clean (0001) facet of Ru, reaction [C4H9S]* + AlCl3 → Cl* + [C4H9S]AlCl2 at a full inhibitor layer of butanethiol (bound by BuSH → C4H9S* + ½ H2; 5.7 per nm²), 1.57 nm² cell; r2SCAN+rVV10; reacting Al-S distance at the transition state: 3.21 Å; reacting Al-Cl distance at the transition state: 2.20 Å; reacting Cl-Ru distance at the transition state: 2.51 Å